amorphous Ta2O5 surface with OH at an areal density of 4.7 nm⁻², O atom (in C6H15O3Ti; bonded to H and Ti; accepting an H bond from O, donating an H bond to O) of the adsorbed product of the step O-Ti(OiPr)3* + H2O → O-Ti(OH)(OiPr)2* + iPrOH (earlier: Ti(OiPr)4 binds at O-H and loses OiPr as iPrOH), adsorbed at an areal density of 0.79/nm² by r2SCAN ΔSCF on r2SCAN+rVV10 geometries (remark: its lab check passed, but had no case like this; one small patch, and a learned potential made the glass; the surface is metastable, as it has a lower form; the product may have lower forms) => O 1s BE (vs. E_vac of the adsorbate-free surface, one-point calibration to experiment) 535.39 eV, XPS chemical shift of O 1s from the substrate component 0.15 eV, O 1s initial-state shift vs. the substrate line -0.53 eV, core-hole screening contribution to the O 1s BE shift relative to the substrate signal 0.68 eV
fluorinated wurtzite ZnO(10-10) with 11.9 F per nm², O atom (bonded to H and C; donating an H bond to O) of intact adsorbed hexafluoroacetylacetone (enol), adsorbed at an areal density of 0.75/nm² by r2SCAN ΔSCF on r2SCAN+rVV10 geometries (remark: its lab check passed, but had no case like this; the surface is metastable, as it has a lower form; at best metastable, as a reacted form is lower; a bond of the surface opens; less sure, as electrons probably drifted into a level that the hole pulls down) => O 1s BE (vs. E_vac of the adsorbate-free surface, one-point calibration to experiment) 540.88 eV, XPS chemical shift of O 1s from the substrate component 3.71 eV, core-hole screening contribution to the O 1s BE shift relative to the substrate signal 1.71 eV
bare (010) face of beta-Ga2O3, surface O atom (bonded to 2 Ga, and to Al of the adsorbate; level with the adsorbate-free surface's top heavy atom) beside reacted AlCl3 (split into AlCl2 (on Ga and O) and Cl (on Ga)), adsorbed at an areal density of 0.73/nm² by PBEsol ΔSCF on r2SCAN+rVV10 geometries (remark: its lab check passed, but had no case like this; the surface is metastable, as it has a lower form; other products may be lower) => O 1s BE (vs. E_vac of the adsorbate-free surface, one-point calibration to experiment) 537.15 eV, XPS chemical shift of O 1s from the substrate component 0.73 eV
bare (110) surface of rutile TiO2, surface O atom (bonded to 2 Ti, and to Al of the adsorbate; level with the adsorbate-free surface's top heavy atom; one of 2 alike) beside the adsorbed product of the step AlMe3 → AlMe2* + Me*, adsorbed at an areal density of 0.87/nm² by PBEsol ΔSCF on r2SCAN+rVV10 geometries (remark: its lab check passed, but had no case like this; the product may have lower forms) => O 1s BE (vs. E_vac of the adsorbate-free surface, one-point calibration to experiment) 535.92 eV, XPS chemical shift of O 1s from the substrate component -0.19 eV
La2O3(0001) (hexagonal, hydroxylated, 10.0 OH/nm²), O atom (bonded to H and C, and to La of the surface; donating an H bond to O) of intact adsorbed HCOOH, adsorbed at an areal density of 0.83/nm² by HSE06 ΔSCF on r2SCAN+rVV10 geometries (remark: its lab check passed, but had no case like this; one of several forms of this termination; the surface is metastable, as it has a lower form; at best metastable, as a reacted form is lower; a bond of the surface opens; a little less sure, as it converged slowly) => O 1s BE (vs. E_vac of the adsorbate-free surface, one-point calibration to experiment) 535.99 eV
bare Al(111), O atom (in CO; bonded to C) of the adsorbed product of the step CoCp(CO)2 → Co(C5H5)(CO)* + CO*, coverage 0.91 per nm² by PBEsol ΔSCF on r2SCAN+rVV10 geometries (remark: its lab check passed, but had no case like this; the product may have lower forms) => BE(O 1s) relative to the Fermi edge with single-line experimental calibration 532.62 eV
hydroxyl-covered monoclinic ZrO2(-111) with a bridging OH density of 4.5 × 10¹⁴ cm⁻², surface O atom (bonded to Zr, and to Zr of the adsorbate; 0.6 Å above the adsorbate-free surface's top heavy atom; one of 2 alike) beside the adsorbed product of the step O-H* + (O)2Zr(NMe2)2* → (O)3Zr(NMe2)* + HNMe2 (earlier: Zr(NMe2)4 binds at O-H and loses NMe2 as HNMe2, then the grafted group loses NMe2 as HNMe2 to another O-H), adsorbed at an areal density of 0.75/nm² by r2SCAN ΔSCF on r2SCAN+rVV10 geometries (remark: its lab check passed, but had no case like this; the product may have lower forms) => O 1s BE (vs. E_vac of the adsorbate-free surface, one-point calibration to experiment) 533.81 eV, XPS chemical shift of O 1s from the substrate component -0.86 eV, O 1s initial-state shift vs. the substrate line -0.90 eV, core-hole screening contribution to the O 1s BE shift relative to the substrate signal 0.04 eV
Al2O3(0001) (α phase, clean surface), O atom (bonded to W, and to Al of the surface) of intact adsorbed WOCl4, adsorbed at an areal density of 0.73/nm² by PBEsol ΔSCF on r2SCAN+rVV10 geometries (remark: its lab check passed, but had no case like this; partly dissociated, with a bond stretched by over 18%; at best metastable, as a reacted form is lower; a bond of the surface opens; less sure, as electrons probably drifted into a level that the hole pulls down) => O 1s BE (vs. E_vac of the adsorbate-free surface, one-point calibration to experiment) 537.48 eV, XPS chemical shift of O 1s from the substrate component 2.02 eV
amorphous SiO2 bearing 2.1 trimethylsiloxy (OSiMe3) groups and 2.1 OH per nm², O atom (in C5H8O2; bonded to H and C; donating an H bond to O) of reacted acetylacetone (enol) (turned into C6H11O2 (with CH3 from the slab, on Si)), adsorbed at an areal density of 0.69/nm² by PBEsol ΔSCF on r2SCAN+rVV10 geometries (remark: its lab check passed, but had no case like this; one small patch, and a learned potential made the glass; the surface is metastable, as it has a lower form; other products may be lower) => O 1s BE (vs. E_vac of the adsorbate-free surface, one-point calibration to experiment) 537.71 eV, XPS chemical shift of O 1s from the substrate component 0.16 eV
hydroxylated monoclinic HfO2(-111), with 2.3 terminal OH and 2.3 bridging OH per nm², surface O atom (bonded to 2 Hf, and to Ta of the adsorbate; 0.6 Å below the adsorbate-free surface's top heavy atom) beside the adsorbed product of the step O-Ta(NMe2)4* + H2O → O-Ta(NMe2)3(OH)* + HNMe2 (earlier: Ta(NMe2)5 binds at O-H and loses NMe2 as HNMe2), coverage 0.76 per nm² by HSE06 ΔSCF on r2SCAN+rVV10 geometries (remark: its lab check passed, but had no case like this; the product may have lower forms) => O 1s BE (vs. E_vac of the adsorbate-free surface, one-point calibration to experiment) 535.15 eV, XPS chemical shift of O 1s from the substrate component -0.05 eV
In2O3(111) (bixbyite, hydroxylated, bridging OH: 3.4 nm⁻²), O atom (in CHO2; bonded to C, and to In of the surface; one of 2 alike) of the adsorbed product of the step OH* + HCOOH → O2CH* + H2O, adsorbed at an areal density of 0.56/nm² by HSE06 ΔSCF on r2SCAN+rVV10 geometries (remark: the product may have lower forms) => O 1s BE (vs. E_vac of the adsorbate-free surface, one-point calibration to experiment) 536.34 eV, XPS chemical shift of O 1s from the substrate component 2.52 eV
amorphous HfO2 between TaN(001) electrodes with 4.8 more O per nm², added O atom (bonded to 4 Ta at 1.99 to 2.07 Å; 3.2 Å into the electrode from the electrode's outer plane) at interstitial O (3.2 Å into the electrode from the electrode's outer plane) in a stack by LAK ΔSCF on r2SCAN geometries (remark: atoms' shifts narrowly missed their lab check; one small model of the interface; the stack has a lower, rebuilt form; includes a wider rearrangement of the stack) => O 1s XPS peak position in binding energy (EF = 0, calibrated to one measured peak) 531.34 eV